Simulation summary

## InGa3P2As2 (#160)
DFT-HSE06 results
calculated smallest direct gap: 1.003 eV

## TaRuIrAl (#47)
SCAN+rVV10 results
calculated band gap: 0.00 eV

## In6NP4As (R3)
DFT-PBEsol results
shear modulus (Hill average): 30.99 GPa
Young's modulus (Hill average): 81.01 GPa
elastic constant C11: 114.3 GPa
elastic constant C12: 53.31 GPa
elastic constant C13: 40.30 GPa
elastic constant C33: 133.2 GPa

## YScGe2O7 (#5)
HSE06+BSE results
refractive index at 589 nm with excitons: 1.939

## ZrTaSnS6 (P3m1), at 3 GPa
r2SCAN+D3(BJ) results
lowest optical phonon at the zone centre (negative if imaginary): 33.04 cm⁻¹

## TiPtPd2 (P4/mmm), on the lattice of HfPtPd2
DFT-PBEsol results
lowest optical phonon at the zone centre (negative if imaginary): 99.32 cm⁻¹

## Mg2ScCu (F-43m), on the lattice of Mg2ScPd
WC results
density of states within about 0.2 eV of the Fermi level: 0.636 states/eV per atom
mean Fermi velocity: 3.865 10⁵ m/s

## Cd3ZnSeTe3 (Cm)
DFT-PBEsol results
calculated band gap: 0.40 eV

## LaNiSb (#194)
PBEsol+DMFT results
largest lasting moment of a d shell in the paramagnet: 0.030 μB
largest instantaneous moment of a d shell: 0.964 μB
mass enhancement of the quasiparticles: 1.127

## Y2CoRu3P4 (#21), under biaxial strain of +2% in the (001) plane, other dimensions fixed
PBEsol+DMFT results
largest lasting moment of a d shell in the paramagnet: 0.396 μB
largest instantaneous moment of a d shell: 1.451 μB
mass enhancement of the quasiparticles: 1.392

## Ag2In (Fd-3m)
r2SCAN+rVV10 results
energy of formation: 0.04 eV/atom

## BaSrCd2O2S2 (#156)
MACE-MPA-0 (machine-learned potential) results
remark: without LO-TO splitting
top optical phonon: 505 cm-1